Calculated properties

## hexagonal La2O3 (No. 164), oxygen interstitial (O_{i}), spin-1/2 center with charge +1 and approximate inversion symmetry (Ci)
DD-PBE0 on HSE06 geometries results
remark: this charge is never the stable one
net spin on all the La atoms: 0.01 electrons
net spin on all the O atoms: 0.98 electrons

## m-ZrO2, lanthanum replacing zirconium (LaZr), defect charge +2, electron spin 3/2, point symmetry ~C1
r2SCAN on HSE06 geometries results
remark: a lower, rearranged state exists
net spin on all the La atoms: 0.04 electrons
net spin on all the O atoms: 3.08 electrons
net spin on all the Zr atoms: -0.12 electrons